Simulation summary

1. triclinic ordered Sn₀.₅Ge₀.₅S₁.₅Se₀.₅ (P1): r2SCAN+D3(BJ) ΔE_mix vs. C2 Sn₂S₃Se and C2 Ge₂S₃Se -3.363 meV atom⁻¹